First-principles data

TiSSe, phosphorus at the selenium position in a sheet, 1 in 12 | PET-OMat-S (machine-learned potential) | substitutional energy 1.5 eV
WZrS2Te2 (P-6m2, no. 187), selenium at the tellurium position, 1 in 8 | rVV10 | substitutional energy -0.6 eV
InGa3PAs3 (Pm, no. 6), sulfur at the arsenic position (next to 2 Ga and 2 In), 1 in 12 | PBE+D3 (remark: doubtful: it includes the strain energy of another functional's geometry) | substitutional energy 0.0 eV
AgAl5 (C2/m, no. 12), zinc at the silver position, 1 in 6 | PET-OMAD-S (machine-learned potential) | substitutional energy 0.2 eV
SiGe (P1, no. 1), aluminum at the silicon position (site 3 of 6), 1 in 12 | rSCAN (remark: doubtful: it includes the strain energy of another functional's geometry) | substitutional energy 0.6 eV
InGaAlN3 (P3m1, no. 156), cadmium at the indium position (site 1 of 2), 1 in 6 | PBEsol | substitutional energy 1.8 eV
tetragonal WSi2 (I4/mmm), Ga substituting for Si, 1 in 18 | revPBE | substitutional energy 0.6 eV
Si9Ge3N16 (P1), O substituting for N (site 3 of 16), 1 in 16 | MACE-MPA-0 (machine-learned potential) | substitutional energy -1.5 eV
InAlO3 (R32, no. 155), zinc at the indium position, 1 in 8 | PBE | substitutional energy 1.8 eV
Ca3Ga8 (C2/m, no. 12), lead at the gallium position (site 2 of 4), 1 in 24 | PBEsol | substitutional energy 0.7 eV
Ga3AsSb2 (I-4m2), Sn substituting for As, 1 in 5 | PBE+D3 | substitutional energy 0.9 eV
HfSnSi2O8 (I-4m2, no. 119), bismuth at the silicon position (site 2 of 2), 1 in 6 | PBEsol (remark: doubtful) | substitutional energy 8.8 eV
D019 Ti3Ga, lead at the gallium position, 1 in 6 | PET-MAD-S 1.6 (machine-learned potential) | substitutional energy 1.2 eV
In2GaAsSb2 (Pmn21, no. 31), phosphorus at the arsenic position, 1 in 4 | PBEsol+D3(BJ) (remark: doubtful: it includes the strain energy of another functional's geometry) | substitutional energy 0.1 eV
tetragonal germanium dioxide, antimony at the germanium position, 1 in 8 | PET-MAD-S 1.6 (machine-learned potential) | substitutional energy 2.0 eV
Zr2NbCN2 (Imm2, no. 44), chlorine at the nitrogen position (site 2 of 2), 1 in 10 | SevenNet-l3i5 (machine-learned potential) | substitutional energy 2.3 eV
lithium manganese(III) oxide (P2/c, no. 13), tin at the manganese position, 1 in 8 | revPBE (remark: doubtful: it includes the strain energy of another functional's geometry) | substitutional energy 2.7 eV
MgAu2PbSn2 (R3m, no. 160), cadmium at the lead position, 1 in 4 | LDA (remark: doubtful: it includes the strain energy of another functional's geometry) | substitutional energy -0.3 eV
Al4Se3S (P3m1, no. 156), tin at the aluminum position (site 2 of 4), 1 in 16 | PET-OMat-S+D3(BJ) (machine-learned potential) | substitutional energy 1.2 eV
Li3PSeS3 (Cm, no. 8), chlorine at the selenium position, 1 in 8 | LDA | substitutional energy -0.7 eV
GeSi4 (Cm, no. 8), arsenic at the germanium position (site 2 of 2), 1 in 6 | PET-OMat-S (machine-learned potential) | substitutional energy 0.3 eV
MoVS4 (P-6m2, no. 187), niobium at the molybdenum position, 1 in 4 | MACE-MPA-0 (machine-learned potential) (remark: doubtful: it includes the strain energy of another functional's geometry) | substitutional energy -0.5 eV
CaMgF4 (Cmmm, no. 65), antimony at the magnesium position, 1 in 4 | PBE+D3(BJ) (remark: doubtful: it includes the strain energy of another functional's geometry) | substitutional energy 5.9 eV
Fe7Co (Im-3m, no. 229), ruthenium at the cobalt position, 1 in 4 | TPSS (remark: doubtful: it includes the strain energy of another functional's geometry) | substitutional energy 0.6 eV